## MgCu2GeTe4 in I-42m
DFT-PBEsol results
lowest optical-branch frequency at the BZ center (negative for an imaginary mode): 42.29 1/cm

## TaAgCs2Se4 in No. 70, -1% [010] uniaxial strain
DFT-PBEsol results
lowest optical-branch frequency at the BZ center (negative for an imaginary mode): 14.16 1/cm
one-third of the trace of the high-frequency dielectric tensor: 4.605
mean long-wavelength refractive index: 2.146